Computed values

| Compound | Space group | System | Method | Result |
|---|---|---|---|---|
| Sc3CoAu2 | P4/mmm, No. 123 | lattice fixed to that of Sc3CoPd2 | r²SCAN | lowest zone-centre optic mode frequency (negative when imaginary) 56.13 cm⁻¹ |
| WMoSiGe3 | Amm2, No. 38 | - | PBEsol | longitudinal wave velocity of the polycrystalline aggregate 6.377 km/s; shear sound speed (polycrystalline) 3.990 km/s; elastic Debye temperature θ_D 536.8 K |